DFT results

NiMnSe3 [R-3] by r²SCAN => μ_0M_s 0.37 T, spin polarization ratio at the Fermi level 70 %